formula & symmetry & system & method & remark & result & measured \\
\hline
Ba4Bi2S & No. 12 & - & DFT (r2SCAN) & - & a 14.11 angstrom; cell length b 4.864 angstrom; lattice parameter c 9.390 angstrom & - \\
Au4Cu & I4/mmm & (101) surface, 8.5 Å film & DFT (LDA) & doubtful: it includes the strain energy of another functional's geometry & surface energy σ 1.82 J/m2 & Cu0.2Au0.8 (alloy): mean surface energy 1.14 J/m² (1123 K) \\
Mg2HfO4 & No. 12 & - & hybrid DFT (HSE06) & - & calculated bandgap energy 5.49 eV & - \\
MnCr2TeO8 & No. 65 & Mn_Cr⁰ defect, 24-site supercell & r2SCAN+rVV10 & not the ground state; doubtful: the average over energy may be far from the value at the Fermi level itself, and can even change the other way & DOS spin polarization near EF 93.00 % & - \\
cubic double perovskite Sr2AlTaO6 & - & Bi_Sr defect, substituted fraction x = 1/8 & evGW0@r2SCAN & - & calculated width of the largest electronic gap close to EF 2.836 eV; calculated occupied-unoccupied gap 2.338 eV & - \\
BaCaZnIn(110) surface & No. 216 & 11.1 Å slab & hybrid DFT (HSE06) & - & calculated bandgap energy 0.00 eV & - \\
Au8Ge(110) surface & No. 139 & 12.3 Å slab & DFT (r2SCAN) & - & N(E) within ~0.2 eV of EF 0.280 states/eV per atom & - \\
Sn5Ge7 & No. 143 & B_Ge defect (next to 4 Sn), substituted fraction x = 1/21 & DFT-PBEsol & - & N(E) within ~0.4 eV of EF 0.141 states/eV per atom & - \\
CsVSSe2 & No. 2 & - & DFT (r2SCAN) & - & mean atomic volume 30.0 A^3/atom & - \\
InGa3AlAs3Sb2 & No. 8 & - & DFT-PBEsol & - & mixing energy relative to Ga4AlAs3Sb2 and In4AlAs3Sb2 in the R3m structure 6.237 meV per atom & - \\
kotulskite (PdTe) & No. 194 & P_Te defect, substituted fraction x = 1/16 & DFT (r2SCAN) & - & substitution energy 0.56 eV & - \\
Al3NP2 & No. 156 & P_Al⁰ defect (site 1 of 6), 48-site supercell & vdW-DF-C09 & doubtful & total spin magnetic moment of the cell 0.115 μ_B; largest single-site spin moment (m_max) 0.036 μ_B & - \\
Ru2Ni3Al5(100) surface & No. 65 & 4.1 Å slab & r2SCAN+rVV10 & - & work function 4.83 eV & - \\
Sn6Se11S & No. 8 & - & DFT (LDA) & doubtful: it includes the strain energy of another functional's geometry & mixing energy relative to SnS2 and SnSe2 in the R-3m structure 1.937 meV per atom & - \\
Cu2ZnI4 & I-42m & (101) surface, 15.9 Å film & DFT-PBEsol & - & electron affinity (EA) 3.25 eV & - \\
monoclinic NiWO4(010) surface & - & 5.6 Å slab & r2SCAN+rVV10 & not the ground state; doubtful: it includes the strain energy of another functional's geometry & surface energy σ 1.23 J/m2 & - \\